- In2GaAlS6 in P-6m2: DFT-PBE lowest zone-center optical phonon frequency (negative if imaginary) -122.4 1/cm
- ordered Si0.5Ge0.5 in P63mc, -4.5% (11-20) biaxial strain, out-of-plane dimension fixed: GFN1-xTB (tight binding) lowest zone-center optical phonon frequency (negative if imaginary) 37.74 1/cm
- MoHfO5 in I4mm: CHGNet 0.3.0 (machine-learned potential) lowest zone-center optical phonon frequency (negative if imaginary) -144.0 1/cm
- GaAlP2 in P3m1, -1.6% uniaxial strain along [0001]: DFT-PBE lowest zone-center optical phonon frequency (negative if imaginary) 87.89 1/cm